Simulation summary

- the gas-phase dissociative ionization e⁻ + Ru(C6H6) → Ru + C6H6⁺ + 2 e⁻: PBE0-D3(BJ)//ωB97X-D3(BJ) (remark: not checked against measurements; an atom's spin-orbit lowering may be too small) 0 K thermochemical threshold energy 10.83 eV
- the gas-phase dissociative ionization e⁻ + IrO2Cl2 → IrOCl2 + O⁺ + 2 e⁻: ωB97M-V//ωB97X-D3(BJ) (remark: not checked against measurements) 0 K thermochemical threshold energy 16.68 eV
- gas-phase dissociative ionization e⁻ + P(iPr)Cl2 → P(iPr)Cl + Cl⁺ + 2 e⁻: CCSD(T)//ωB97X-D3(BJ) (remark: not checked against measurements) 0 K thermochemical threshold energy 16.34 eV
- gas-phase dissociative electron attachment e⁻ + SiH2MeCl → SiH2Cl + CH3⁻: r2SCAN-D4//ωB97X-D3(BJ) (remark: not checked against measurements) 0 K thermochemical threshold energy 3.70 eV
- the gas-phase ion-pair formation e⁻ + AuI2 → AuI⁺ + I⁻ + e⁻: B2GP-PLYP-D3(BJ)//ωB97X-D3(BJ) (remark: not checked against measurements) 0 K thermochemical threshold energy 8.08 eV
- gas-phase dissociative ionization e⁻ + GeCl3(Me-amd) → GeCl3⁺ + Me-amd + 2 e⁻, Me-amd: N,N'-dimethylacetamidinato: ωB97M-V//ωB97X-D3(BJ) (remark: not checked against measurements) 0 K thermochemical threshold energy 11.79 eV
- dissociative electron attachment to gas-phase PbBr3 yielding Br⁻ and PbBr2: PBE0-D3(BJ)//ωB97X-D3(BJ) (remark: not checked against measurements) 0 K thermochemical threshold energy -2.29 eV
- Au⁻ formation from gaseous Au(C2H4) by electron attachment with loss of neutral C2H4: ωB97M-V//ωB97X-D3(BJ) (remark: not checked against measurements; unsure, as CCSD(T) disagrees) 0 K thermochemical threshold energy -1.42 eV